Simulation summary

compound	space group	system	method	surface energy averaged over both terminations [J m⁻²]	azimuthally averaged mean surface stress (tensile > 0) [N/m]
La3 Pt4(112̄0) slab	R3̄	outermost layer La, subsurface 2 Pt and, on the other side, outermost layer Pt, subsurface La	r²SCAN	1.00	0.5